DFT results

crystal	system	method	Bader charge on Mo in the ground state [e]	Bader charge on Mo in the core-hole state, including the charge of the hole [e]	highest minus lowest initial-state Mo 3d5/2 core-level shift (CLS) among like atoms [eV]
adsorbate-free Mo (110) facet	surface Mo atom (bonded to 10 Mo, and to O of the adsorbate; level with the adsorbate-free surface's top heavy atom; one of 2 alike) beside intact adsorbed acetone, areal coverage of 0.89 per square nanometer	r2SCAN on r2SCAN+rVV10 geometries	0.21	-0.22	0.14